Compound	System	Method	Remark	Energy of the heaped or upright form less the flat-lying form [eV]
Ir_2 on 2D hexagonal BN (monolayer)	unreacted with the surface	GGA-PBEsol	the same calculation in r2SCAN+rVV10 missed its lab check	-0.20
Ru_6 cluster on the clean AlN(10-10) surface	unreacted with the surface	HSE06+D3(BJ)//r2SCAN+rVV10	the same calculation in r2SCAN+rVV10 missed its lab check; a larger cell may hold a lower, longer shape; the program warned about an electronic state; the flat form isn't level	0.98
a 6-atom W cluster on bare β-Mo2N(001)	unreacted with the surface	GGA-PBEsol	the same calculation in r2SCAN+rVV10 missed its lab check; rests on an intact structure that is metastable against reacting with the surface	-0.12
Cu_4 on Si(100)-(2×1) fully terminated by Cl at one Cl per dimer atom	unreacted with the surface	HSE06+D3(BJ)//r2SCAN+rVV10	the same calculation in r2SCAN+rVV10 missed its lab check; an atom lies within the surface; rests on an intact structure that is metastable against reacting with the surface; the flat form isn't level	-0.18